Calculated properties

| Formula | Symmetry | System | Functional | Remark | Result |
|---|---|---|---|---|---|
| Si2Ti | No. 70 | Ar substituting for Si, lattice parameters ordered a < b < c | PBEsol | not checked against measurements | formation energy relative to that of Ar's most stable site (extreme Ti-rich limit, where a native defect costs no energy) 0.00 eV; formation energy relative to that of Ar's most stable site (extreme Si-rich limit, where a native defect costs no energy) 1.06 eV; formation energy relative to that of Ar's most stable site (chemical potentials midway between their two extremes) 0.00 eV |
| NiAl | Pm-3m | Ar on Al's site | RPBE | not checked against measurements | formation energy relative to that of Ar's most stable site (extreme Ni-rich limit, where a native defect costs no energy) 0.00 eV; formation energy relative to that of Ar's most stable site (extreme Al-rich limit, where a native defect costs no energy) 0.77 eV; formation energy relative to that of Ar's most stable site (chemical potentials midway between their two extremes) 0.00 eV |